Computed values

[PET-OMat-S (machine-learned potential)] Co2FeNi5 [Cmmm, orthorhombic]: polycrystalline shear wave velocity = 3.185 km s⁻¹, Debye temperature Θ_D from the average sound velocity = 477.0 K
[DFT-PBEsol] Al4Fe4Ga4Sc [I4/mmm, tetragonal], thallium replacing aluminum, dopant: Tl, 6.25%: length of lattice vector a = 8.509 Å, unit cell dimension c = 5.015 Å, average of the 12 shortest interatomic distances from the doping site = 2.796 Å, per-atom volume change ΔV/V_0 = 1.368 %
[OFR2] AlC3Y3 [Pmma, orthorhombic], oxygen replacing carbon (next to 1 Al), 1 of 12 replaced: DOS within ~0.4 eV of E_F = 0.315 states/eV per atom
[DFT (r2SCAN)] PdAgO2 [P2/m], (001) surface, 14.0 Å film: surface energy per unit area = 1.04 J m-2